Crystal; Space group; System; Functional; Result
La2Cu4Ga3Sn; C222, #21; -; r2SCAN meta-GGA; mean density of states in a window of roughly ±0.4 eV centred on E_F 0.493 states/eV per atom
Ba2Ru7O18; P-1; Ge substituting for O (site 3 of 9), 1 in 18; GGA-PBEsol; mean density of states in a window of roughly ±0.4 eV centred on E_F 0.586 states/eV per atom
Ba2CaFeO6; Fm-3m, #225; neutral Vac_Ba defect, 30 atoms/cell; r2SCAN meta-GGA; "mean density of states in a window of roughly ±0.4 eV centred on E_F 0.341 states/eV per atom; electron spin polarization in an energy window around E_F -94.13 %; max. atomic spin moment m_s 2.399 μ_B"
Ir3Ni4; I4/mmm, #139; -; r2SCAN+rVV10; mean density of states in a window of roughly ±0.4 eV centred on E_F 1.396 states/eV per atom
Zr3NbCu2; P4/mmm, #123; neutral Vac_Cu defect, 24 atoms/cell; r2SCAN meta-GGA; mean density of states in a window of roughly ±0.4 eV centred on E_F 1.150 states/eV per atom
CaTi2O4; Cmcm, #63; P_Ti defect, 12.5% P doping; HSE06 hybrid DFT; mean density of states in a window of roughly ±0.4 eV centred on E_F 0.122 states/eV per atom
PtTe; R-3m; Ca substituting for Pt, 7.14% Ca; vdW-DF3-opt2; mean density of states in a window of roughly ±0.4 eV centred on E_F 0.536 states/eV per atom
V8Rh; I4/mmm, #139; Hf_V defect (next to 8 V), substitution level 1/24; HISS; mean density of states in a window of roughly ±0.4 eV centred on E_F 0.680 states/eV per atom